Computed values

We ran PET-MAD-S 1.6 (machine-learned potential) on ZrTiPt2Si4 (Pm, no. 6) (biaxially strained by +0.75% in the (010) plane) and found that its E_strain is 0.795 meV per atom and its average in-plane stress (tensile positive) is 1.155 GPa.

We ran GGA-PBEsol on BiVO4 (P4/nbm, no. 125) (biaxially strained by -1% in the (001) plane) and found that its E_strain is 1.288 meV per atom and its average in-plane stress (tensile positive) is -1.663 GPa.

When WMo3N4 (P-6m2, no. 187) (-4.5% [0001] uniaxial strain) is calculated with MACE-MPA-0 (machine-learned potential), the E_strain is 49.22 meV per atom and the uniaxial stress (+ tensile, − compressive) is -35.21 GPa.

When Cd2SeTe (P3m1, no. 156) (biaxially strained by +1.5% in the (0001) plane) is calculated with GGA-PBE, the E_strain is 2.746 meV per atom and the average in-plane stress (tensile positive) is 1.001 GPa.

We ran GGA-PBE on Li2TaNbO6 (R3, no. 146) (biaxially strained by +2.25% in the (0001) plane) and found that its E_strain is 6.468 meV per atom and its average in-plane stress (tensile positive) is 4.411 GPa.

When Sn3SSeTe (I4mm, no. 107) (biaxially strained by +2% in the (100) plane) is calculated with GGA-PBEsol, the E_strain is 4.167 meV per atom and the average in-plane stress (tensile positive) is 1.191 GPa.

We ran PET-OMat-S (machine-learned potential) on VCo2NiSi2 (P21/m, no. 11) (+0.5% [001] uniaxial strain) and found that its E_strain is 0.193 meV per atom and its uniaxial stress (+ tensile, − compressive) is 1.097 GPa.

When SiGe7 (P-43m, no. 215) (biaxially strained by -2% in the (110) plane) is calculated with Tersoff (force field), the E_strain is 10.53 meV per atom and the average in-plane stress (tensile positive) is -3.909 GPa.

When W4Se5Te3 (P3m1, no. 156) (-0.5% [1-100] uniaxial strain) is calculated with SevenNet-0+D3(BJ) (machine-learned potential), the E_strain is 0.130 meV per atom and the uniaxial stress (+ tensile, − compressive) is -0.389 GPa.

When frohbergite (FeTe2) (-1% [010] uniaxial strain) is calculated with GGA-PBE, the E_strain is 1.439 meV per atom and the uniaxial stress (+ tensile, − compressive) is -2.173 GPa.

We ran r2SCAN meta-GGA on SnSi3Ge4 (Pmm2, no. 25) (biaxially strained by -3% in the (001) plane) and found that its E_strain is 20.24 meV per atom and its average in-plane stress (tensile positive) is -4.793 GPa.

We ran PET-OMAD-S (machine-learned potential) on rhombohedral GeTe (under biaxial strain of +2.25% in the (0001) plane, other dimensions fixed) and found that its E_strain is 8.649 meV per atom and its average in-plane stress (tensile positive) is 2.222 GPa.

We ran GGA-PBEsol on Zr2GeSiO8 (I-4, no. 82) (-2.4% [001] uniaxial strain) and found that its E_strain is 5.319 meV per atom and its uniaxial stress (+ tensile, − compressive) is -6.854 GPa.

When In4S3Se3 (R32, no. 155) (biaxially strained by -2.4% in the (10-10) plane) is calculated with GGA-PBE, the E_strain is 7.304 meV per atom and the average in-plane stress (tensile positive) is -1.942 GPa.

We ran PET-OMAD-S (machine-learned potential) on Ni3Cu3Sn2 (Pmm2, no. 25) ([010], [001] shear strain component = +1.5%) and found that its E_strain is 0.336 meV per atom and its σ_shear is 0.558 GPa.

When KSrCO3F (P-6m2, no. 187) (biaxially strained by -1% in the (0001) plane) is calculated with GGA-PBEsol, the E_strain is 1.292 meV per atom and the average in-plane stress (tensile positive) is -1.350 GPa.

When WCr2Si6 (C222, no. 21) (biaxially strained by +2% in the (001) plane) is calculated with MACE-MPA-0+D3(BJ) (machine-learned potential), the E_strain is 13.54 meV per atom and the average in-plane stress (tensile positive) is 8.541 GPa.

We ran DFT-LDA on Al2SeS (P-6m2, no. 187) (biaxially strained by -1.2% in the (0001) plane) and found that its E_strain is 2.687 meV per atom and its average in-plane stress (tensile positive) is -1.622 GPa.

When ScNbVMo (Pm, no. 6) (+2.25% [100] uniaxial strain) is calculated with PET-OMAD-S (machine-learned potential), the E_strain is 2.236 meV per atom and the uniaxial stress (+ tensile, − compressive) is 1.968 GPa.

When MnFe2Co4Ni5 (Pmmm, no. 47) (uniaxially strained by +3.6% along [001], zero transverse strain) is calculated with GGA-PBEsol (remark: doubtful), the E_strain is 10.63 meV per atom.

We ran vdW-DF-cx on In5N2P3 (Imm2, no. 44) (-0.75% [100] uniaxial strain) and found that its E_strain is 0.360 meV per atom and its uniaxial stress (+ tensile, − compressive) is -0.727 GPa.

We ran PET-OMAD-S (machine-learned potential) on Nb2Mo2Se5S (Pm, no. 6) (under biaxial strain of +2.4% in the (001) plane, other dimensions fixed) and found that its E_strain is 11.87 meV per atom and its average in-plane stress (tensile positive) is 4.035 GPa.

We ran PET-OMat-S (machine-learned potential) on Co9Cu5 (P3m1, no. 156) (biaxially strained by -2.4% in the (0001) plane) and found that its E_strain is 16.48 meV per atom and its average in-plane stress (tensile positive) is -10.27 GPa.

When Pb3Se2Te (C2/c, no. 15) (biaxially strained by -1.6% in the (100) plane) is calculated with GGA-PBE, the E_strain is 3.304 meV per atom and the average in-plane stress (tensile positive) is -1.042 GPa.